a free-standing (100)-cut slab of Pbca TiO2 (brookite) containing 6 layers of metal atoms (indices for (a, b, c) = (9.2, 5.4, 5.1) Å, 1 HF(ads) per 28 Å² on each side) was studied in r2SCAN+rVV10 (remark: not checked against measurements; these methods wrongly put other TiO2 phases below rutile), where its relative energy (bulk P42/mnm rutile plus free HF at 0 K taken as zero) equals 85.1 meV per cation and its bulk transformation energy from rutile (P42/mnm) to the polymorph from which the slab was cut equals -15.8 meV per cation.